Simulation summary

At the DFT-r2SCAN level, TaMoC2 [P-3m1] shows a lowest Γ-point phonon frequency excluding acoustic modes (imaginary reported as negative) of 141.5 1/cm.